Simulation summary

compound & space group & case & theory & result \\
\hline
C15 TiCo₂ & Fd3̄m & - & DFT-PBE & DOS within ~0.2 eV of EF 1.341 states/eV per atom \\
Cd₃ZnTe₄ & P4̄3m & - & DFT-PBEsol & Poisson's ratio νH in the Hill approximation 0.335; longitudinal wave velocity of the polycrystalline aggregate 3.346 km s⁻¹; polycrystalline shear wave velocity 1.668 km s⁻¹; Debye temperature derived from elastic moduli 174.5 K \\
ZrTi₃N₄ & C2/m & -0.75% uniaxial strain along [001] & WC & DOS within ~0.2 eV of EF 0.405 states/eV per atom; energy relative to the unstrained structure 0.677 meV atom⁻¹; uniaxial stress σ (positive in tension) -2.877 GPa \\
CaSbI & Fmmm & - & DFT-PBE & enthalpy of formation -0.87 eV per atom \\